In-Ga-Zn oxide (amorphous, 4:2:3 metal atomic ratio), Ga atom (bonded to 5 O at 1.89 to 2.14 Å), quenched, defect-free, sample ID 1; r2SCAN with semicore states (remark: such values missed their lab check; a learned potential made the glass); quadrupole coupling C_Q of ⁷¹Ga: 5.1 MHz
In-Ga-Zn oxide (amorphous, 3:2:1 metal atomic ratio), Ga atom (bonded to 5 O at 1.88 to 2.04 Å), quenched, defect-free, sample ID 2; HSE06 on r2SCAN geometries (remark: such values missed their lab check; a learned potential made the glass); quadrupole coupling C_Q of ⁷¹Ga: -7.7 MHz
In-Ga-Zn oxide (amorphous, 2:2:1 metal atomic ratio), Ga atom (bonded to 4 O at 1.82 to 2.00 Å), quenched, defect-free, sample ID 5; LAK on r2SCAN geometries (remark: such values missed their lab check; a learned potential made the glass); quadrupole coupling C_Q of ⁷¹Ga: 25.4 MHz
amorphous indium gallium oxide with an atomic In:Ga ratio of 1:1, Ga atom (bonded to 4 O at 1.83 to 1.90 Å) (the higher in coupling of 2 such), quenched, defect-free, sample ID 3; r2SCAN with semicore states (remark: such values missed their lab check; a learned potential made the glass); quadrupole coupling C_Q of ⁷¹Ga: 18.6 MHz
In-Ga-Zn oxide (amorphous, 1:2:1 metal atomic ratio), Ga atom (bonded to 4 O; 3.28 Å from the defect) at an O vacancy holding one H (charge -1; as H on metal; the missing O was bonded to 1 In, 2 Ga and 1 Zn; nearest metals Ga at 1.6 Å, In at 1.8 Å, Ga at 2.1 Å, Zn at 2.6 Å and Zn at 3.6 Å); LAK on r2SCAN geometries (remark: such values missed their lab check; a learned potential made the glass; metals trap two of the electrons, and in HSE06 such forms are almost never as stable as charge +1); quadrupole coupling C_Q of ⁷¹Ga: -9.9 MHz
In-Ga-Zn oxide (amorphous, 2:1:1 metal atomic ratio), Ga atom (bonded to 4 O; 2.84 Å from the defect) at an O vacancy (charge 0; the missing O was bonded to 2 In and 1 Ga; nearest metals In at 1.6 Å, In at 1.8 Å, In at 2.7 Å, Ga at 2.8 Å and Ga at 3.4 Å); r²SCAN (remark: such values missed their lab check; a learned potential made the glass); quadrupole coupling C_Q of ⁷¹Ga: 31.3 MHz; field-gradient asymmetry η: 0.33
InGaZnO4 (amorphous, quench rate = 270 K/ps), Ga atom (neighbours O at 1.83, 1.86 and 1.87 Å; H at 1.60 Å; nearest metal In at 3.25 Å; 1.6 Å from the defect) at an O vacancy holding one H (charge -1; as H on metal; the missing O was bonded to 2 In, 1 Ga and 1 Zn; nearest metals Zn at 1.8 Å, In at 1.8 Å, Ga at 1.9 Å, In at 2.7 Å and Ga at 3.3 Å); LAK on r2SCAN geometries (remark: such values missed their lab check; a learned potential made the glass; it may ionize in a larger cell; metals trap two of the electrons, and in HSE06 such forms are almost never as stable as charge +1; includes a lasting rearrangement of the glass); quadrupole coupling C_Q of ⁷¹Ga: 18.3 MHz; field-gradient asymmetry η: 0.55
In-Ga-Zn oxide (amorphous, 1:3:2 metal atomic ratio), Ga atom (with a share of the trapped electrons; neighbours O at 1.85, 1.88 and 1.98 Å; nearest metal Ga at 2.40 Å; 5.26 Å from the defect) at interstitial H (charge -1; as a hydroxyl; nearest metals Zn at 2.6 Å, In at 2.6 Å, In at 2.7 Å, Ga at 3.0 Å and Ga at 3.1 Å); r²SCAN (remark: such values missed their lab check; a learned potential made the glass; metals trap two of the electrons, and in HSE06 such forms are almost never as stable as charge +1); quadrupole coupling C_Q of ⁷¹Ga: -23.3 MHz; field-gradient asymmetry η: 0.79
In-Ga-Zn oxide (amorphous, 2:3:1 metal atomic ratio), Ga atom (bonded to 4 O at 1.83 to 1.86 Å) (the higher in coupling of 2 such), quenched, defect-free, sample ID 1; HSE06 on r2SCAN geometries (remark: such values missed their lab check; a learned potential made the glass); quadrupole coupling C_Q of ⁷¹Ga: 10.9 MHz
In-Ga-Zn oxide (amorphous, 1:1:2 metal atomic ratio), Ga atom (bonded to 4 O; 2.93 Å from the defect) at an O vacancy (charge 0; the missing O was bonded to 1 In, 1 Ga and 2 Zn; nearest metals Zn at 1.6 Å, Zn at 1.7 Å, In at 2.1 Å, Ga at 2.9 Å and Ga at 3.7 Å); r²SCAN (remark: such values missed their lab check; a learned potential made the glass; includes a lasting rearrangement of the glass); quadrupole coupling C_Q of ⁷¹Ga: 32.0 MHz; field-gradient asymmetry η: 0.27
amorphous Ga-Zn oxide (Ga:Zn = 2:1), Ga atom (bonded to 5 O at 1.87 to 2.19 Å), defect-free, quenched sample 1; HSE06 on r2SCAN geometries (remark: such values missed their lab check; a learned potential made the glass); quadrupole coupling C_Q of ⁷¹Ga: 8.4 MHz
amorphous indium gallium oxide with an atomic In:Ga ratio of 1:2, Ga atom (bonded to 6 O; 3.97 Å from the defect) at interstitial H (charge -1; as H on metal; nearest metals In at 1.8 Å, Ga at 2.1 Å, Ga at 3.1 Å, Ga at 3.4 Å and Ga at 3.7 Å); r²SCAN (remark: such values missed their lab check; a learned potential made the glass; usually not the lowest form at this charge); quadrupole coupling C_Q of ⁷¹Ga: 13.2 MHz; field-gradient asymmetry η: 0.46
amorphous Ga2O3, Ga atom (bonded to 5 O; to 4 O without the defect; 2.35 Å from the defect) at interstitial H (charge +1; as a hydroxyl; nearest metals Ga at 2.3 Å, Ga at 2.4 Å, Ga at 2.5 Å, Ga at 2.7 Å and Ga at 3.1 Å); LAK on r2SCAN geometries (remark: such values missed their lab check; a learned potential made the glass); quadrupole coupling C_Q of ⁷¹Ga: -7.7 MHz
amorphous indium gallium oxide with an atomic In:Ga ratio of 1:5, Ga atom (bonded to 4 O; 3.44 Å from the defect) at an O vacancy holding one H (charge +1; as H on metal; the missing O was bonded to 1 In and 2 Ga; nearest metals Ga at 1.8 Å, In at 2.2 Å, Ga at 2.3 Å, Ga at 3.4 Å and Ga at 3.7 Å); LAK on r2SCAN geometries (remark: such values missed their lab check; a learned potential made the glass); quadrupole coupling C_Q of ⁷¹Ga: 15.9 MHz
amorphous gallium zinc oxide with an atomic Ga:Zn ratio of 5:1, Ga atom (bonded to 4 O; 3.27 Å from the defect) at an O vacancy holding two H (charge +2; as one H on metal and a hydroxyl; the missing O was bonded to 2 Ga and 2 Zn; nearest metals Ga at 1.8 Å, Zn at 2.2 Å, Ga at 2.3 Å, Zn at 2.5 Å and Ga at 3.2 Å); LAK on r2SCAN geometries (remark: such values missed their lab check; a learned potential made the glass); quadrupole coupling C_Q of ⁷¹Ga: 15.0 MHz
In-Ga-Zn oxide (amorphous, 3:1:1 metal atomic ratio), Ga atom (bonded to 4 O; 3.59 Å from the defect) at an O vacancy (charge 0; the missing O was bonded to 3 In; nearest metals In at 1.7 Å, In at 1.8 Å, In at 2.2 Å, In at 3.2 Å and Ga at 3.6 Å); HSE06 on r2SCAN geometries (remark: such values missed their lab check; a learned potential made the glass); quadrupole coupling C_Q of ⁷¹Ga: -18.6 MHz
amorphous Ga-Zn oxide (Ga:Zn = 1:1), Ga atom (bonded to 5 O at 1.86 to 2.06 Å), defect-free, quenched sample 2; r2SCAN with semicore states (remark: such values missed their lab check; a learned potential made the glass); quadrupole coupling C_Q of ⁷¹Ga: 26.9 MHz
In-Ga-Zn oxide (amorphous, 5:1:3 metal atomic ratio), Ga atom (bonded to 5 O; 4.00 Å from the defect) at interstitial H (charge -1; as H on metal; nearest metals In at 1.8 Å, Zn at 1.9 Å, In at 2.7 Å, Zn at 2.8 Å and Zn at 3.6 Å); LAK on r2SCAN geometries (remark: such values missed their lab check; a learned potential made the glass; usually not the lowest form at this charge); quadrupole coupling C_Q of ⁷¹Ga: -25.7 MHz
In-Ga-Zn oxide (amorphous, 3:1:2 metal atomic ratio), Ga atom (bonded to 4 O; to 5 O without the defect; 3.46 Å from the defect) at interstitial H (charge +1; as a hydroxyl; nearest metals Zn at 2.5 Å, In at 2.5 Å, Zn at 2.7 Å, In at 2.8 Å and Ga at 3.5 Å); LAK on r2SCAN geometries (remark: such values missed their lab check; a learned potential made the glass; includes a lasting rearrangement of the glass); quadrupole coupling C_Q of ⁷¹Ga: -13.2 MHz
In-Ga-Zn oxide (amorphous, 1:4:1 metal atomic ratio), Ga atom (bonded to 5 O; 3.06 Å from the defect) at an O vacancy (charge +2; the missing O was bonded to 1 In and 2 Ga; nearest metals Ga at 2.1 Å, Ga at 2.3 Å, Ga at 2.5 Å, In at 2.9 Å and Ga at 2.9 Å); LAK on r2SCAN geometries (remark: such values missed their lab check; a learned potential made the glass); quadrupole coupling C_Q of ⁷¹Ga: -16.8 MHz
amorphous indium gallium oxide with an atomic In:Ga ratio of 3:1, Ga atom (bonded to 4 O; 3.71 Å from the defect) at interstitial H (charge -1; as H on metal; nearest metals In at 1.8 Å, In at 1.9 Å, Ga at 2.8 Å, Ga at 3.0 Å and Ga at 3.7 Å); HSE06 on r2SCAN geometries (remark: such values missed their lab check; a learned potential made the glass; usually not the lowest form at this charge); quadrupole coupling C_Q of ⁷¹Ga: 16.5 MHz
In-Ga-Zn oxide (amorphous, 1:3:6 metal atomic ratio), Ga atom (bonded to 4 O; 3.15 Å from the defect) at an O vacancy holding one H (charge +1; as H on metal; the missing O was bonded to 1 In and 2 Zn; nearest metals Zn at 1.9 Å, In at 2.1 Å, Zn at 2.4 Å, Zn at 3.0 Å and Zn at 3.0 Å); LAK on r2SCAN geometries (remark: such values missed their lab check; a learned potential made the glass); quadrupole coupling C_Q of ⁷¹Ga: 10.8 MHz